free-standing (-111) slab of monoclinic (P21/c) HfO2 with 6 cation layers, with 2 H2O taken up on each face, doped with 1 Si for Hf per 44 Å² cell, dopants in the middle layers | r2SCAN+rVV10 (remark: not checked against measurements) | Si substitution energy referenced to α-cristobalite (taken up) and monoclinic HfO2 (given off) 2.135 eV per Si
free-standing Hf0.5Zr0.5O2 slab (parent phase: polar orthorhombic Pca21, orientation: (111), cation layers: 6), polar axis c, Hf and Zr in alternate planes, with 1 × (OH⁻ added on the positive face and H⁺ added on the negative face), doped with 1 Si for Hf per 45 Å² cell, dopants in the outermost cation layer at the polarization's positive face | r2SCAN on r2SCAN+rVV10 geometries (remark: not checked against measurements) | Si substitution energy referenced to α-cristobalite (taken up) and monoclinic HfO2 (given off) 0.869 eV per Si